First-principles data

enargite-type Cu₃PSe₄, tin on the copper site (Sn_Cu) (site 1 of 2), 1/12 substitution by SevenNet-0 (machine-learned potential) -> substitution energy 0.18 eV
Pd₃Bi₂MnO₈ (space group P1̄, no. 2) by r2SCAN+rVV10 -> DOS within ~0.4 eV of EF 0.167 states/eV per atom, spin polarization around the Fermi energy 13.69 %, highest spin moment of any atom 2.714 Bohr magnetons
(010) Ag₂GeTe₃ surface (space group Cc, no. 9), film 6.7 angstroms in thickness by HSE06 hybrid DFT -> surface formation energy 0.26 J/m^2
PtNi₂, thin film exposing the (010) face, ≈11-Å-thick layer by DFT (PBEsol) -> work function 5.41 eV
Sc₂CoGa (space group P4/mmm, no. 123), neutral scandium vacancy defect (Vac_Sc), 32-atom simulation cell by HSE03 -> DOS within ~0.4 eV of EF 0.380 states/eV per atom, spin polarization around the Fermi energy 27.75 %, total magnetization of the cell 7.839 Bohr magnetons, highest spin moment of any atom 1.740 Bohr magnetons
wolframite-type FeMoO4 (space group P2/c) by PET-OMat-S (machine-learned potential) -> Voigt–Reuss–Hill shear modulus 38.69 GPa, Young's modulus E in the Hill approximation 104.8 GPa, ν_VRH 0.355, polycrystalline longitudinal elastic wave velocity vl 5.766 km/s, S-wave velocity of the polycrystalline material 2.736 km/s, elastic-constant Debye temperature TD 405.4 K
(112̄0) Ca₄La surface (space group R3̄m, no. 166), film 3.8 angstroms in thickness by DFT (PBEsol) -> surface formation energy 0.69 J/m^2
SrSiV₂O₈ (space group P3̄, no. 147) by DFT (PBEsol) -> ΔHf -2.67 eV atom⁻¹
Mg₄IrPtAl₂ (space group P6̄m2, no. 187), calcium on the magnesium site (Ca_Mg) (next to 3 Al, 3 Ir, 4 Mg and 1 Pt), 1/16 substitution by r2SCAN meta-GGA -> DOS within ~0.4 eV of EF 0.419 states/eV per atom
Sc₂PdSi₂ (space group P4/mbm, no. 127) by r2SCAN+D3(BJ) -> cell volume per atom 16.6 Å³/atom
Ga₈Se₅S₃ (space group P3m1, no. 156), germanium on the gallium site (Ge_Ga) (site 2 of 8), 1/24 substitution by Hartree-Fock (remark: doubtful) -> total magnetization of the cell 1 Bohr magnetons
Si4GeSn3 (space group Amm2), neutral Ge vacancy, 32-atom cell, from the pure elements by mBEEF (remark: doubtful: it includes the strain energy of another functional's geometry) -> defect formation energy 1.91 eV
Ta2AgF12 (space group P-1) by rev-vdW-DF2 -> ΔHf -2.86 eV atom⁻¹
purple plague (AuAl₂) (space group Fm3̄m, no. 225), sodium on the aluminum site (Na_Al), doped with 6.25% sodium by r2SCAN+SOC -> DOS within ~0.4 eV of EF 0.309 states/eV per atom
(112̄0) Cu₃Sn surface (space group P6₃/mmc, no. 194), film 11.0 angstroms in thickness by r2SCAN meta-GGA -> DOS within ~0.2 eV of EF 0.364 states/eV per atom
Hf₂Co₂Zn, thin film exposing the (010) face, thickness ≈ 10 Å, indices referred to the ordered cell by DFT (PBEsol) -> DOS within ~0.2 eV of EF 0.822 states/eV per atom
Sc₈Ru₂Al (space group Cm, no. 8), yttrium on the scandium site (Y_Sc) (5-fold site), 1/24 substitution by r2SCAN meta-GGA -> substitution energy 0.15 eV
(101) V₂Co₂Zn surface (space group P4/mbm, no. 127), film 9.9 angstroms in thickness by BEEF-vdW -> DOS within ~0.2 eV of EF 1.085 states/eV per atom
Rh2Co3Ni (space group P3m1), (11-20) surface, 5.1 Å film by r2SCAN meta-GGA -> work function 4.49 eV
YAlNb₂O₈ (space group C2, no. 5) by DFT-LDA (remark: doubtful: it includes the strain energy of another functional's geometry) -> energy relative to the composition-weighted average of YNbO₄ and AlNbO₄ in their C2/c forms 69.78 meV atom⁻¹
Zn₄STe₃ (space group R3m, no. 160), iodine on the tellurium site (I_Te) (site 2 of 3), 1/12 substitution by r2SCAN+D3(BJ) -> computed largest spacing between adjacent energy levels near the Fermi level 0.900 eV, computed ε(lowest unoccupied) − ε(highest occupied) 0.000 eV
Fr₂AgAuCl₆ (space group I4/mmm, no. 139), neutral chlorine vacancy defect (Vac_Cl) (next to 1 Ag), 30-atom simulation cell by HSE06 hybrid DFT (remark: doubtful: the moment doesn't fit the electron count, so bands are partly filled on this k-mesh) -> computed largest spacing between adjacent energy levels near the Fermi level 0.793 eV, computed ε(lowest unoccupied) − ε(highest occupied) 0.000 eV, total magnetization of the cell 0.644 Bohr magnetons, highest spin moment of any atom 0.287 Bohr magnetons
(111) Mg₂Sc₆O surface (space group Fm3̄m, no. 225), film 20.8 angstroms in thickness by DFT (PBEsol) -> work function 3.86 eV
EuFe₄Al₈ (space group I4/mmm, no. 139), neutral oxygen in an interstitial position (Oᵢ), 26-atom simulation cell by HISS -> DOS within ~0.4 eV of EF 0.239 states/eV per atom, spin polarization around the Fermi energy -14.82 %, total magnetization of the cell 33.74 Bohr magnetons, highest spin moment of any atom 6.845 Bohr magnetons
(110) Cu₂SnS₃ surface (space group Cmc2₁, no. 36), film 11.4 angstroms in thickness by HSEsol -> computed minimum direct band gap 1.182 eV
NaAg2Cl3 (space group I4/mmm), (100) surface, 7.8 Å film by HISS -> ionisation energy 6.89 eV
NbAgIn₂ (space group P4/mmm, no. 123), neutral native niobium interstitial (Nbᵢ), 32-atom simulation cell by HSE06 hybrid DFT -> DOS within ~0.4 eV of EF 0.302 states/eV per atom
Zr₃Ti₃Sn₂Si (space group P6̄2m, no. 189), antimony on the tin site (Sb_Sn), doped with 16.7% antimony by vdW-DF3-opt1 -> DOS within ~0.4 eV of EF 0.617 states/eV per atom
ScHfZn₂ (space group Fm3̄m, no. 225) by PET-OMAD-S (machine-learned potential) -> ΔHf -0.29 eV atom⁻¹
thortveitite (Sc2Si2O7) (space group C2/m), Mn substituting for Sc, 1 in 6 by HLE17 -> total magnetization of the cell 3.999 Bohr magnetons, highest spin moment of any atom 3.941 Bohr magnetons
(001) Y₂C surface (space group Fd3̄m, no. 227), film 10.2 angstroms in thickness by r2SCAN meta-GGA -> DOS within ~0.2 eV of EF 0.589 states/eV per atom
BaSiO₃ (space group P2₁2₁2₁, no. 19), tin on the silicon site (Sn_Si), 1/8 substitution by HSE06 hybrid DFT -> computed largest spacing between adjacent energy levels near the Fermi level 5.184 eV, computed ε(lowest unoccupied) − ε(highest occupied) 5.184 eV